Calculated properties

* cubic Nb₃CrC₄ (Pm-3m, #221): r2SCAN+SOC (remark: doubtful) ΔE_mix vs. Fm-3m NbC and Fm-3m CrC 8.810 meV atom⁻¹